Computed values

r²SCAN with spin–orbit coupling gives Sb2Te3 (space group C2/m) (remark: The undoped crystal's own electrons and holes change the coefficient by 10 μV/K or more up to 10¹⁹ per cm³ at 600 K and up to 10²⁰ at 900 K, and the second set's often at heavier doping and lower temperature too. Those values, of which some even have their sign reversed, hang on the gap, and on giving electrons and holes the same relaxation time. r2SCAN usually makes a gap too narrow. HSE06 gives these bands a gap of 0.38 eV) an intrinsic charge-carrier density (n_i, 300 K) of 5.3e+16 per cm³, an intrinsic charge-carrier density (n_i, 600 K) of 2.7e+18 per cm³ and an intrinsic charge-carrier density (n_i, 900 K) of 1.6e+19 per cm³.
r²SCAN+U predicts that F6MgO2V2 (space group P1) has a phonon cutoff frequency of 963 1/cm, a highest long-wavelength LO phonon frequency ω_LO of 963 1/cm, a mean phonon frequency of 344 1/cm, a Debye characteristic temperature from the first moment of the phonon spectrum of 660 K, a largest phonon band gap of 172 1/cm and an energy of zero-point lattice vibrations of 64.0 meV per atom.
r²SCAN with spin–orbit coupling gives ordered Ca2Ge0.5Si0.5 (space group R-3m) (remark: The undoped crystal's own electrons and holes change the coefficient by 10 μV/K or more up to 10¹⁹ per cm³ at 600 K and up to 10²⁰ at 900 K, and the second set's often at heavier doping and lower temperature too. Those values, of which some even have their sign reversed, hang on the gap, and on giving electrons and holes the same relaxation time. r2SCAN usually makes a gap too narrow. HSE06 gives these bands a gap of 0.99 eV) an a-axis electrical conductivity per relaxation time σ/τ of the undoped material at 600 K of 0.017 ×10¹⁸ per Ω m s, an a-axis electrical conductivity per relaxation time σ/τ of the undoped material at 900 K of 0.34 ×10¹⁸ per Ω m s, an intrinsic c-axis conductivity normalised by the relaxation time τ at 600 K of 0.017 ×10¹⁸ per Ω m s and an intrinsic c-axis conductivity normalised by the relaxation time τ at 900 K of 0.33 ×10¹⁸ per Ω m s.
r²SCAN+rVV10 predicts that ordered In0.75Al0.25Sb (space group I-42m) (at T = 300 K) has a lattice component of thermal conductivity (κ_l) of 11 W m-1 K-1, a lattice contribution to thermal conductivity in the isotopically pure limit of 11 W m-1 K-1, a lattice thermal conductivity of a polycrystal with 100 nm grains of 3.8 W m-1 K-1, a phononic thermal diffusivity of 9.4 mm²/s, a C_V of 1.19 MJ/(m³ K) and an anharmonic phonon line width in % of frequency (heat-capacity-weighted average) of 0.81.